DFT results

DFT (PBEsol) run on Ru7B3 (space group P6_3mc, hexagonal) finished: density = 10.99 g/cm³, energy above competing phases = 71 meV/atom, states at Fermi level = 0.85 per eV per atom [observed: density = 10.789 g/cm³ (X-ray)]
r2SCAN+rVV10 run on Sc3AsSe2 (space group Immm) finished: density = 5.03 g/cm³, energy above competing phases = 5 meV/atom, cohesive energy = 5.33 eV/atom, states at Fermi level = 0.48 per eV per atom
DFT (r2SCAN) run on YAu2 (space group I4/mmm, tetragonal) finished: density = 12.81 g/cm³, energy above competing phases = -68 meV/atom, cohesive energy = 4.57 eV/atom, states at Fermi level = 0.35 per eV per atom
DFT (r2SCAN) run on Pb15Zr16TiO48 (space group P1, triclinic) finished: density = 7.72 g/cm³, energy above competing phases = 85 meV/atom, cohesive energy = 6.15 eV/atom
r2SCAN+rVV10 run on lithium hexafluoroniobate (space group R-3, rhombohedral) finished: density = 3.60 g/cm³, energy above competing phases = -81 meV/atom, cohesive energy = 5.12 eV/atom
r2SCAN+rVV10 run on Hf5Ge3 (space group P63/mcm) finished: density = 12.27 g/cm³, energy above competing phases = 8 meV/atom, cohesive energy = 6.47 eV/atom, states at Fermi level = 0.36 per eV per atom
DFT (r2SCAN) run on Ag2HgSiSe4 (space group P1) finished: density = 6.20 g/cm³, cohesive energy = 2.95 eV/atom
DFT (r2SCAN) run on CaPd2Ge2 (space group I4/mmm, tetragonal) finished: density = 7.05 g/cm³, energy above competing phases = -26 meV/atom, cohesive energy = 4.34 eV/atom, states at Fermi level = 0.50 per eV per atom
DFT (r2SCAN) run on chalcopyrite zinc silicon arsenide finished: density = 4.71 g/cm³, energy above competing phases = -106 meV/atom, cohesive energy = 3.25 eV/atom [observed: density = 4.7 g/cm³ (chalcopyrite)]
r2SCANh run on Ag4ScIr3(SO4)8 (space group P-1, triclinic), no spin finished: density = 4.94 g/cm³
r2SCAN+rVV10 run on Na2CdSnS4 (space group I-42m) finished: density = 3.20 g/cm³, cohesive energy = 3.33 eV/atom
DFT (r2SCAN) run on MgZr5In3 (space group P6_3/mcm, hexagonal) finished: density = 6.86 g/cm³, energy above competing phases = 8 meV/atom, cohesive energy = 4.48 eV/atom, states at Fermi level = 0.74 per eV per atom